First-principles data

EAM (force field) run on W3Pt [#223], biaxially strained by +2% in the (001) plane finished: cell volume per atom = 17.0 Å³ per atom
revTPSS run on HfTi3Se8 [#12], P = 0.5 GPa finished: calculated energy gap = 0.00 eV
r2SCAN+D3(BJ) run on V2Pt2Se7Te [P3m1], no spin finished: calculated energy gap = 0.00 eV
hybrid DFT (HSE06) run on Cs2PdS2 [#36] finished: calculated Eg (direct) = 2.542 eV
hybrid DFT (HSE06) run on Cd2Ga2O5 [#160], applied [0001]–[11-20] shear of +1.8% finished: calculated Eg (direct) = 1.350 eV
hybrid DFT (HSE06) run on Ga2AlB2P5 [R3m], -1% uniaxial strain along [0001] finished: calculated energy gap = 1.48 eV
DFT (PBEsol) run on Ba2Pd4As3Sb [P-4m2] finished: E_f = -0.78 eV per atom
PET-OMat-S+D3(BJ) (machine-learned potential) run on Au2CuAgIn4Te8 [#38], biaxially strained by +3% in the (001) plane finished: E_strained − E_unstrained = 6.454 meV atom⁻¹, direction-averaged in-plane stress σip (positive for tension) = 1.069 GPa
DFT (LDA) run on C20Cl14N4 [#2], P = 3 GPa finished: average electron effective mass = 1.30 m₀
DFT (PBEsol) run on KTlAu2I4 [I222], -3.6% biaxial strain in the (010) plane finished: E_strained − E_unstrained = 6.213 meV atom⁻¹, direction-averaged in-plane stress σip (positive for tension) = -0.757 GPa
DFT (r2SCAN) run on In2C3P6 [Cmmm] finished: ρ_calc = 3.335 g cm⁻³, average distance from each atom to its closest neighbor = 1.828 Å, lattice constant a = 3.661 Å, lattice constant b = 19.06 Å, c-axis lattice parameter = 6.446 Å, average first-shell bond length around the P site = 1.626 Å
DFT (r2SCAN) run on Ta3V7FeAl [#156] finished: ρ_calc = 9.438 g cm⁻³, average distance from each atom to its closest neighbor = 2.577 Å, lattice constant a = 5.011 Å, c-axis lattice parameter = 7.948 Å, average first-shell bond length around the V site = 2.644 Å